An O atom (bonded to 1 In, 1 Ga and 2 Zn; 3.25 Å from the defect) at an O vacancy (charge 0; the missing O was bonded to 2 Ga and 2 Zn; nearest metals Ga at 1.5 Å, Zn at 1.8 Å, Zn at 1.9 Å, Ga at 2.4 Å and Zn at 3.5 Å) in amorphous InGaZnO4 (cooled at 3 K/ps) was studied in LAK on r²SCAN geometries (remark: such values missed their lab check; a learned potential made the glass), where its quadrupole coupling C_Q of ¹⁷O equals -2.23 MHz.